## UVO3(AsO4)(SeO4) (P-1)
r²SCAN+D4 results
formation energy: -1.9 eV per atom

## BeCdSe2 (I-42d)
DD-r²SCANH with spin-orbit coupling results
excess of the least direct gap over the band gap by DD-r2SCANH: 0.00 eV